Compound, Space group, Case, Functional, Remark, Result
Co₂Cu₃Al₄, "Pmmm, #47", -, mBEEF, -, N(E) within ~0.2 eV of E_F 0.413 states/eV per atom; spin polarisation near the Fermi level -24.66 %; maximum local spin moment 1.874 μB
MnPdPtO₆, "P-31c, #163", "AFM, alternating (0001) planes", revPBE0, doubtful: it includes the strain energy of another functional's geometry, E − E_FM (FM-initialized reference) 1.24 meV per Mn atom
InGa₅Te₃Se₃, "Cm, #8", under 1 GPa, r2SCAN+D3(BJ), -, cell length a 16.73 Å; b-axis lattice constant 3.946 Å; lattice parameter c 10.18 Å; density 5.479 g/cm3; avg. NN distance r_NN 2.503 Å; d_min(Te–first shell) 2.625 Å
LaCdPS, "R-3m, #166", under +1.8% shear between [0001] and [1-100], HSE, -, calculated lowest direct bandgap 1.250 eV